First-principles data

According to PET-OMat-S (machine-learned potential), MgZrNi2Bi2 (space group I-42d) (remark: without LO-TO splitting) has a highest Γ-point phonon frequency of 230 cm-1.

According to HSE06, a Co2AuCuSn4(10-10) slab (space group P-3m1) (3.5 Å film) has a calculated band-gap energy of 0.00 eV.